Computed values

Calculations on orthorhombic ZnSbI (Cmcm, orthorhombic) with r²SCAN+D3(BJ) yield a hole effective mass mh* harmonically averaged over directions of 0.263 m₀.
Calculations on cubic LiRh2Sn (Fm-3m, cubic) with HSE yield a mean atomic volume of 14.3 Å³/atom.
Calculations on stannite Cu2HgSiTe4 (I-42m) with HSE12 yield a mean atomic volume of 28.1 Å³/atom.
With r²SCAN, we obtain for ZrGe (P63/mmc) a N(E) within ~0.2 eV of EF of 0.328 states/eV per atom, a ⟨vF⟩ of 4.908 10⁵ m/s, a Drude ħω_p (rms average over x, y and z) of 3.218 eV, a basal-plane Drude plasma energy ħω_p of 3.081 eV, an ωp ∥ c of 3.476 eV and a direction-averaged ρλ of 26.80 10⁻¹⁶ Ω m².